adsorbed NH₂ on CoAl(110) (mixed Al/Co termination, AlCl precoverage 6.6 nm⁻²), supercell area of 0.91 nm² / rev-vdW-DF2 / minimum adsorbate–surface N–Al distance 1.95 angstrom / minimum adsorbate–surface N–Co distance 2.00 angstrom / d_N–H of the adsorbed species 1.02 angstrom